Computed values

Formula; Symmetry; Functional; Remark; Magnetic moment [μB per atom]
GeSb2O6; P312, No. 149; DFT-PBE; -; 0.00
KTl3F6; R-3; DFT-HSE06; -; 0.00
SrIF; Pnma, No. 62; HSEsol; -; 0.00
SrMgSn; F-43m, No. 216; DFT-r2SCAN; -; 0.00
FrSbS2; P21/c, No. 14; r2SCAN+rVV10; -; 0.00
insoluble anhydrite (CaSO4); -; r2SCAN0; -; 0.00
TiFeCoGe; R-3m, No. 166; DFT-r2SCAN; -; 0.00
LiPbBiCl6; P-6, No. 174; r2SCAN+rVV10; -; 0.00
CrSbO3; R3m, No. 160; r2SCAN+U; -; 0.00
TlRa2SbO6; Fm-3m, No. 225; DFT-r2SCAN; -; 0.00
Sr2GaOsO6; R-3m; r2SCAN+rVV10; -; 0.00
PrGaAl; P-6m2, No. 187; DFT-r2SCAN; 4f moments left out; 0.00
Ra2YInO5; Ima2, No. 46; DFT-PBEsol; -; 0.00
Ba3Ti2O7; C2, No. 5; DFT-r2SCAN; -; 0.00
ReGaSi; P4/mmm; DFT-r2SCAN; -; 0.00
Cs2Ge2O3; R-3m, No. 166; r2SCAN+rVV10; -; 0.00
CaLuIr4B4; F222, No. 22; DFT-r2SCAN; -; 0.00
UO2(OH); I4/m; r2SCAN+U; -; 0.00
Ca2MgN2; I4/mmm, No. 139; r2SCAN+rVV10; -; 0.00
K2Ge2O3; I213, No. 199; DFT-r2SCAN; -; 0.00
CsSrRu4As4; P4/mmm, No. 123; DFT-PBEsol; -; 0.00
Li2CaPb; Fm-3m, No. 225; DFT-r2SCAN; -; 0.00
SrCu2As2; I4/mmm, No. 139; HSEsol; -; 0.00
Li2FeO3; C2/m, No. 12; r2SCAN+U; -; 0.00
TiO2(B); -; r2SCAN+rVV10; -; 0.00
Ca2Pd2Bi; C2/c, No. 15; DFT-r2SCAN; -; 0.00
NiCo(OH)6; P1, No. 1; r2SCAN+U+rVV10; -; 0.00
HfTi2Al; Cmcm, No. 63; DFT-r2SCAN; -; 0.00
Ca2VN3; C2/c, No. 15; DFT-r2SCAN; -; 0.00
Sr2HoRuO6; P21/c; DFT-r2SCAN; 4f moments left out; 0.00
MnOF; P41212; DFT-HSE06; -; 0.00
Zr4Os5Si3; Amm2, No. 38; DFT-PBE; -; 0.00